Computed values

1. Nb3HfC4 (#221): r2SCAN phonon-limited resistivity at 300 K along the best direction 25.23 μΩ cm
2. Co2Er3Ge4(20-3) surface (#12): r2SCAN work function 3.68 eV
3. TlTa3O9 (P21/m): r2SCAN bulk modulus 89 GPa
4. K2SbO6P (#62): r2SCAN theoretical least direct gap 3.52 eV
5. MnRb2O4 (#62): r²SCAN+U density 3.75 g/cm³, energy above competing phases -27 meV/atom
6. Ga6La4O15(211) surface (#46): r2SCAN (remark: perhaps lowered by a distortion) surface energy 1.29 J/m2
7. CaSrGe (#62), temperature: 300, carriers: electrons, doping: 19: r2SCAN ratio of the best axis's peak power factor with electrons at 300 K by AMSET to the worst axis's at that doping 4.5, peak figure of merit with electrons at 300 K for an assumed lattice 0.25, electrons' deformation potential 2.8 eV, electronic permittivity, as AMSET was given it 12.4, static permittivity, as AMSET was given it 24.3, polar phonon's effective energy 20 meV
8. Al2GeTe (#122): Boltzmann equation in the hybrid HSE06 share of the lattice thermal conductivity that is tunnelling between modes at 300 K by the Boltzmann equation in HSE06 0.63 %, ratio of the best direction's lattice thermal conductivity to the worst's at 300 K by the Boltzmann equation in HSE06 1.08, lattice thermal conductivity in its worst direction at 300 K by the Boltzmann equation in HSE06 21.37 W/(m K), mean width of the phonons, as a share of their frequency, at 300 K by the Boltzmann equation in HSE06 0.74 %, mean lattice thermal conductivity in HSE06 at 300 K 22.47 W/(m K)
9. BaB2S4 (#9): r²SCAN+rVV10 shear modulus 20 GPa, Young's modulus 50 GPa
10. Cu2SmGe2 (#139): r2SCAN formation energy -0.58 eV/atom
11. In3AsP2 (Cc): HSE06 theoretical band gap 1.00 eV
12. HfLi2N2 (#164): HSE06 volume 9.8 Å³/atom